Computed values

DFT-HSE06 gives As2 P1 S1 Sc4 in No. 74 (remark: doubtful: it includes the strain energy of another functional's geometry) an energy relative to the composition-weighted average of Sc₄As₃S and Sc₄P₃S in their Cmmm forms of 7.906 meV atom⁻¹.